| formula | symmetry | case | theory | remark | result |
|---|---|---|---|---|---|
| monoclinic hafnium oxide | P21/c, #14 | vacancy–nitrogen defect pair (VO–NO), first O site 3-coordinate by Hf, mean 2.08 Å, second O site 3-coordinate by Hf, mean 2.08 Å, spin-only moments 0 μB (charge +3) and 1 μB (charge +2), charge +3 in a higher-lying local minimum | HISS | a lower electronic state was found; one charge is never the lowest (negative U); such values missed their lab check | energy released on relaxing charge state +3 from the equilibrium geometry of charge state +2 to its own 2.48 eV; energy released on relaxing charge state +2 from the equilibrium geometry of charge state +3 to its own 3.97 eV |
| hydrogenated amorphous silicon, with 10% H (modelled as H12Si108) | - | reaction Si-Si + H2S → Si-SH + H-Si of one molecule with one Si-Si bond, at one 2.39 Å bond picked for a low transition state, with the attacked Si bonded to 4 Si, and the leaving Si to 4 Si at angles of 94°, 120° and 124° to the bond | r2SCAN+rVV10 | a learned potential made the glass; some cells of the glass have a lower form | zero-point correction ΔE_ZPE for the intact molecule adjacent to the bond before reaction (vs. isolated molecule and pristine glass) 0.06 eV; ZPE(products) − ZPE(free reactant molecule) − ZPE(empty glass) 0.05 eV |
| alpha-cristobalite SiO2 (101) surface carrying 4.9 × 10¹⁴ single silanols/cm² | - | band of the Y-O stretch of OH bonded to Y (one mode per cell) at the reacting site before the step Y-O-H* + HfCl4 → Y-O-HfCl3* + HCl (earlier: YCp3 binds at O-H and loses Cp as CpH, then H2O replaces the grafted group's Cp with OH, releasing CpH (twice)), in-plane cell area of 1.6 nm² | rev-vdW-DF2 | such values missed their lab check in r2SCAN+rVV10; one OH had gained or lost an atom beforehand, which the equation doesn't show; less sure, as it couples to atoms that were held | harmonic frequency 591 1/cm |
| germanium | - | nitrogen–carbon defect pair (NGe–CGe), minimum-energy configuration at every charge state | r²SCAN | - | algebraically smallest eigenvalue of P_ij, the elastic dipole tensor, in the -1 charge state with E_F at the valence-band edge (positive if the crystal expands) -24.2 eV; elastic dipole tensor, middle principal component, q = -1, E_F at VBM, positive if the defect expands the lattice -24.2 eV; largest principal value of the elastic dipole tensor in charge state -1 with the Fermi level at the VBM (positive for lattice expansion) 0.1 eV |
| clean (111) surface of iridium | - | C atom (bonded to 3 H and O; one of 4 alike) of intact adsorbed Ti(OMe)4, θ = 0.98 nm⁻² | RPBE ΔSCF on r2SCAN+rVV10 geometries | its lab check passed, but had no case like this | BE(C 1s) relative to the Fermi edge with single-line experimental calibration 285.97 eV |
| rutile tin dioxide | - | indium–indium defect pair (InSn–InSn), charge -1, spin 1/2, about Cs symmetry, nucleus: O with 1 Sn at 2.12 Å and 2 In at 2.21 to 2.25 Å, with the most spin | HSE06 | - | site-projected net spin of p character (PAW sphere) 0.719 electrons |
| decomposition of Al(C2H5)2(Cp)* into Al(C2H5)(Cp)* and C2H5* on Al/Rh-terminated RhAl(110) | - | - | RPBE//rev-vdW-DF2 | an adsorbate's ring lies on the surface, and has nearly left its metal | activation energy from the adsorbed reactant 0.24 eV |
| Si(100)-2×1 slab with one OH on every dimer atom on one side of the row and one H on every dimer atom on the other | - | reaction O-H* + O-GaMe2* → (O)2GaMe* + CH4 (later ligand exchange; following O-H* + GaMe3 → O-GaMe2* + CH4; the grafted Ga is bonded to one O and one OH of the surface), in-plane supercell area of 1.18 nm² | transition-state theory on HSE06-D3(BJ)//r2SCAN+rVV10 with a ωB97M-V cluster correction | r2SCAN+rVV10 missed its lab check on barriers | log10 of the first-order rate constant for barrier crossing in 1/s at 100 °C -3.2; log10 of the first-order rate constant for barrier crossing in 1/s at 200 °C 0.1; log10 of the first-order rate constant for barrier crossing in 1/s at 300 °C 2.3; log10 of the first-order rate constant for barrier crossing in 1/s at 400 °C 3.8 |